First-principles data

HSE06 run on diamond cubic Si in Fd-3m, S on Si's site next to interstitial F, charge 0, spin 1/2, about Cs symmetry, nucleus: Si with 1 F at 1.62 Å and 3 Si at 2.32 to 2.33 Å, 4.42 Å from the atom with the most spin (remark: probably depends on the cell's size; sensitive to the k-mesh; the isotropic part lacks core polarization) finished: smallest-magnitude principal value of the ²⁹Si hyperfine tensor = -17.0 MHz, ²⁹Si principal hyperfine coupling constant (intermediate in magnitude) = -17.1 MHz, largest-magnitude principal value of the ²⁹Si hyperfine tensor = -21.8 MHz
r2SCAN+rVV10 run on α-cristobalite SiO2(101) with 4.9 Q3 silanols (single Si-OH) per nm², reaction O-H* + Co(MeCp)2 → O-Co(MeCp)* + MeCpH (first ligand exchange), A = 1.63 nm² per surface cell (remark: not checked against measurements) finished: E_ads before reaction (negative = bound) = -0.84 eV, reaction energy from separated reactants to adsorbed products, before desorption = 0.19 eV
r2SCAN run on N_O defect near the Al2O3-on-Al0.25Ga0.75N(0001) interface, a-Al2O3/Al0.25Ga0.75N(000-1) N-face, interface 2, 2.9 Å into the a-Al2O3, site bonded to 3 Al (remark: one site in one model; its depth differs with its charge; the same calculation in HSE06 missed its lab check) finished: effective U for charge state 0 = 1.76 eV
ωB97X-D3(BJ) run on gaseous SbCl3(SMe2), name: trichloro(dimethyl sulfide)antimony finished: net Hirshfeld charge on the Sb atom = 0.44 e, Hirshfeld q_min(Cl) = -0.23 e, most positive Hirshfeld charge on a single Cl atom = -0.17 e, Hirshfeld charge on the SMe₂ ligand = 0.14 e
HISS run on alpha-Al2O3, substitutional Ge on the Al site paired with an O monovacancy, total magnetization (μB): 1 for q = -2, 0 for q = -3 (remark: the same atoms are lower as another defect; a lower electronic state was found; such values missed their lab check) finished: photoluminescence linewidth at 0 K for recombination of a valence-band hole with the defect in charge state -3 = 0.64 eV
rev-vdW-DF2 run on the reaction CH3OH* → CH3* + OH* on Ir(111) precovered with 1.9 (Cp) per nm², 1.61 nm² cell (remark: this method missed its lab check on clean surfaces' barriers; the layer has a lower arrangement that the search missed) finished: activation energy from the adsorbed reactant = 1.85 eV, ETS − E(separately adsorbed products) = 2.06 eV, Ea,app (from the gas-phase reactant) = 1.29 eV
ωB97M-V//r2SCAN+rVV10 run on InP (110) surface, no adsorbates, etch step *PH2 + *PH → *P + PH3(g) (PH3 forming from PH2 and a neighbouring PH; once the site has reacted with 3 HF), surface area of 1.47 nm² per cell (remark: not checked against measurements; a higher saddle may lie on the way; the initial surface may have a lower form; the reference surface relaxed to a lower form; the saddle covers only a later part of the step; the saddle covers only part of the step) finished: ETS − E_products(ads) = 0.67 eV
r2SCAN with half a core hole run on amorphous Ga-Zn oxide (Ga:Zn = 1:5), O atom (neighbours Zn at 1.90 Å (which has 3 O), Zn at 1.93 Å (3 O), Zn at 1.95 Å (5 O), Zn at 2.04 Å (5 O)), defect-free, quenched sample 2, 1 eV broadening, energy scale calibrated to ZnO's measured peak (remark: such values missed their lab check; a learned potential made the glass) finished: O K-edge onset energy (σ = 0.25 Mb) = 531.83 eV, E_centroid (O K-edge XAS, 528–548 eV) = 538.98 eV, X-ray absorption peak energy Ep (O K edge, 1st of 3 peaks) = 533.3 eV, hν at the 2nd of 3 O K-edge absorption maxima = 536.6 eV, oxygen K-edge NEXAFS peak position (3rd peak out of 3) = 542.8 eV
LDA on PBEsol geometries run on cobalt silicide (CoSi2) in #225, disorder due to antisite defects, chemical long-range order 0.74 (1 ordered, 0 random), spin-polarized from a ferromagnetic start (remark: not fully relaxed) finished: average magnitude of the atomic magnetic moments = 0.02 μB, highest absolute value of the atom-resolved magnetic moments mi = 0.98 μB
binary-encounter-Bethe (BEB) theory on G0W0 levels//ωB97X-D3(BJ) run on gaseous InBr3(C2H4), name: tribromo(ethylene)indium (remark: not checked against measurements) finished: Maxwellian-averaged ionization rate coefficient at an electron temperature of 2 eV = 6.9e-16 m³/s, Maxwellian-averaged ionization rate coefficient at an electron temperature of 3 eV = 5.7e-15 m³/s, Maxwellian-averaged ionization rate coefficient at an electron temperature of 5 eV = 3.6e-14 m³/s, Maxwellian-averaged ionization rate coefficient at an electron temperature of 10 eV = 1.7e-13 m³/s
ωB97M-V//PBE0-D3(BJ) run on gas-phase reaction AlMeCl2(C2H4) → AlMeCl2 + C2H4 (remark: this method missed its lab check) finished: Gibbs free energy change of the reaction at 298 K and 1 bar = 1 kJ mol⁻¹, Gibbs free energy change of the reaction at 500 K and 1 bar = -28 kJ mol⁻¹, Gibbs free energy change of the reaction at 700 K and 1 bar = -57 kJ mol⁻¹
HSE06 run on Zn_Hf near the a-HfO2/a-InGaZn4O7 interface, 1.9 Å deep into the amorphous HfO2 from interface 2, 8-fold coordinated by O, Fermi level at a-InGaZn4O7 VBM, hcp Zn and hcp Hf as references (remark: one site in one model; includes a wider rearrangement of the stack; a hybrid's energy for a metal is a doubtful reference; not checked against measurements) finished: defect formation energy E_f for q = -2 = 12.31 eV
r2SCAN ΔSCF on r2SCAN+rVV10 geometries run on aminated (001)-oriented monoclinic HfO2 with surface densities of 3.8 nm⁻² for bridging NH2 and 3.8 nm⁻² for bridging OH, O atom (bonded to O, and to N of the surface) of intact adsorbed O3, adsorption density 0.95 nm⁻² (remark: not checked against measurements; the surface is metastable, as it has a lower form; at best metastable, as a reacted form is lower; a bond of the surface opens) finished: O 1s XPS shift, initial-state part (ref. O bonded to O in O3 gas) = -0.95 eV
RPBE//r2SCAN+rVV10 run on Fe(110) with an adatom, reaction Fe* + 2 HCl(g) + N2H4(g) → FeCl2(N2H4)(g) + H2(g) at the added Fe atom (originally bonded to 4 Fe), surface area of 1.44 nm² per cell (remark: not checked against measurements) finished: overall energy of reaction per atom etched = -1.14 eV
r2SCAN run on wurtzite GaN, substitutional B on the Ga site paired with interstitial N, charge +2, Cs symmetry, atom: the defect's B, with 3 N as neighbours finished: ωE (stiffest axis, all other atoms clamped) = 1031 cm⁻¹, Einstein-oscillator wavenumber ν̃_E for one atom vibrating along its second-stiffest axis in an otherwise rigid lattice = 946 cm⁻¹, single-atom vibrational frequency in the softest direction with all other atoms frozen = 641 cm⁻¹
r2SCAN run on amorphous InGaO_x (In/Ga = 1/2), In atom (bonded to 4 O; to 5 O without the defect; 3.68 Å from the defect) at an O vacancy (charge 0; the missing O was bonded to 3 Ga; nearest metals Ga at 1.4 Å, Ga at 1.6 Å, Ga at 2.3 Å, In at 3.2 Å and In at 3.7 Å) (remark: not checked against measurements; a learned potential made the glass; includes a lasting rearrangement of the glass; with the core hole its sign may differ) finished: ΔEB(In 1s, initial state) with respect to the pristine-film In average = 0.30 eV, initial-state ΔBE(In 1s) vs. the same atom without the defect = 0.35 eV
r2SCAN molecular dynamics run on tungsten sulfide (WS2), primary knock-on sulfur atom, 2H polytype, bonded to 3 W, 150-atom supercell at 0 K, r2SCAN+rVV10 lattice, recoil along [-0.11 -0.89 1 -0.55], 104° off a bond direction, passing 1.1 Å from the S atom 4.7 Å ahead, single trajectory at 15.7 eV recoil finished: number of surviving S vacancies = 1, number of surviving W vacancies = 0.00, number of displaced atoms remaining (interstitial, off-site or antisite) = 2, like-atom replacement count = 0.00, distance between the initial and final positions of the primary knock-on atom (PKA) = 5.1 Å
LC-ωPBE-D3(BJ)/SMD//B3LYP-D4 run on aqueous cleavage of the Ge-Ge bond of Ge(OH)2-Ge on an edge of a ten-atom cage cut from germanium and capped with H, as on a (100) face (a cluster model of germanium) by F⁻, associative attack at 1 molar etchant, with 3 more water molecules included explicitly (remark: this method missed its lab check) finished: complexation free energy at 25 °C (reactant complex minus separated reactants) = 23.1 kJ mol⁻¹, first transition-state free energy referenced to the reactants at infinite separation (germanium–fluorine bond formation, 25 °C) = 79.6 kJ mol⁻¹, G(first intermediate, adduct) − G(separated reactants) at 25 °C = 49.5 kJ mol⁻¹, free energy of the Ge–Ge cleavage transition state TS2 at 25 °C relative to the reactants at infinite separation = 127.9 kJ mol⁻¹, ΔG of the second intermediate vs. separated reactants (bond broken, new group bound to the center, 25 °C) = 121.5 kJ mol⁻¹, ΔG(TS3, H transfer) vs. separated reactants at 25 °C = 137.9 kJ mol⁻¹
rev-vdW-DF2 run on the reaction Pt(PF3)4(g) + 4 H2O2(g) → Pt(s) + 4 POF3(g) + 4 H2O(g) (remark: this method missed its lab check, putting depositions too far uphill) finished: reaction energy from total electronic energies = -13.48 eV, ΔrG at 200 °C, pi = 1 bar for every gas = -15.40 eV, ΔrG at 300 °C, pi = 1 bar for every gas = -15.77 eV, ΔrG at 400 °C, pi = 1 bar for every gas = -16.12 eV
r2SCAN with half a core hole run on amorphous In-Zn oxide (In:Zn = 1:1), random O atom, defect-free (remark: such values missed their lab check; a learned potential made the glass) finished: O K-edge XANES onset at 0.25 Mb (mean of the 13 sites with 3 In and 1 Zn nearest neighbours, broadened by 1 eV, energy scale aligned to the measured ZnO peak) = 531.39 eV, mean O K-edge absorption onset over the 6 sites bonded to 4 In (cross-section threshold 0.25 Mb, 1 eV broadening, calibrated to the measured ZnO peak) = 531.10 eV, O K-edge XANES onset at 0.25 Mb (mean of the 8 sites with 1 In and 3 Zn nearest neighbours, broadened by 1 eV, energy scale aligned to the measured ZnO peak) = 531.88 eV, centroid of the O K-edge X-ray absorption spectrum between 528 and 548 eV, broadened by 1 eV, aligned to the experimental peak of ZnO and averaged over 56 sites = 538.46 eV, normalized first moment of the O K-edge XAS over 528–548 eV (1 eV broadening, energy axis aligned to the experimental ZnO peak, lowest of 56 sites) = 537.55 eV, O K-edge XANES centroid energy (max. of 56 sites, range 528–548 eV, broadening 1 eV, calibrated to the expt. ZnO peak) = 538.99 eV
r2SCAN run on hafnium zirconium oxide (HfZrO4) in #7, substitutional Al on the Hf site paired with substitutional Ga on the Hf site, polar orthorhombic phase, alternating Hf/Zr (001) layers, charge state -2 (remark: such values missed their lab check) finished: initial-state O 1s BE shift vs. pristine bulk (one atom, 3.8 Å from defect center) = -0.37 eV
HSE06 run on monoclinic ZrO2 in P21/c, C on O's site next to Cl on O's site, charge 0, spin 1/2, on the O site with 4 Zr at a mean 2.21 Å and the O site with 3 Zr at a mean 2.09 Å, about C1 symmetry, nucleus: Zr with 5 O at 2.06 to 2.26 Å, 1 C at 2.31 Å and 1 Cl at 2.43 Å, 2.31 Å from the atom with the most spin (remark: this charge is never the stable one; the isotropic part is numerically unsure by about 3 MHz; the isotropic part lacks core polarization) finished: ⁹¹Zr isotropic hyperfine coupling constant = -12.3 MHz
LAK on r2SCAN geometries run on Zn-doped AlAs (F-43m, 3.4×10²⁰ cm⁻³, 1.56% of Al sites substituted), periodic dopants in the neutral charge state, lattice vectors of the r2SCAN-relaxed undoped host, spin-orbit effects omitted (remark: not checked against measurements) finished: rigid-band Fermi energy measured downward from the valence band edge of the dopant-free host at matched hole density = 0.092 eV, rigid-band density of states at the Fermi level of the undoped host at the same hole concentration = 5.5e+21 per eV per cm³
rev-vdW-DF2 run on adlayer of dmap on Al-terminated NiAl(100), 1.49 nm² cell, dmap: 1-dimethylamino-2-propoxide finished: work function Φ at 4.7 nm⁻² = 2.52 eV, mean net charge per adsorbate from Bader analysis, coverage 4.7 per nm² = -0.95 e